DFT results

GaKBr6 (#1) by HSEsol → calculated VBM–CBM gap 3.34 eV
Ga2GeN (#194), pressurized to 6 GPa by BEEF-vdW → average DOS within approximately ±0.2 eV of the Fermi level 0.349 states/eV per atom